Computed values

[DFT-r2SCAN] low-density amorphous structure of InGaZnO4 at 5.24 grams per cubic centimetre, In atom (bonded to 4 O; to 5 O without the defect; 3.24 Å from the defect) at interstitial H (charge -1; as a hydroxyl; nearest metals Zn at 2.7 Å, In at 2.7 Å, Ga at 3.0 Å, Ga at 3.1 Å and In at 3.2 Å) (remark: not checked against measurements; a learned potential made the glass; metals trap two of the electrons, and in HSE06 such forms are almost never as stable as charge +1; includes a lasting rearrangement of the glass; without the cell's charged background, about 0.2 eV higher per unit of positive charge; with the core hole its sign may differ): initial-state ΔBE(In 1s) vs. the In mean in the defect-free film = 0.58 eV, initial-state contribution to the In 1s binding energy shift, referenced to the same atom with no defect present = 0.59 eV